First-principles data

With SevenNet-l3i5 (machine-learned potential), we obtain for Ba2ZrHfO6 (Fm-3m) (on the lattice of Ba2ZrTiO6) (remark: without LO-TO splitting) a highest optical phonon frequency at Γ of 865 cm⁻¹.